DFT results

r²SCAN predicts that the (013) surface of Ti6ON2 (Pnnm) has a work function of 3.12 eV.
r²SCAN predicts that the (105) surface of NaGd2Te3 (Immm) has a work function of 3.18 eV.
r²SCAN predicts that the (001) surface of Ba5SbI4 (I4/m) has a work function of 1.72 eV.
r²SCAN gives the (041) surface of Er5Pt2Tl4 (Pbam) a work function of 3.60 eV.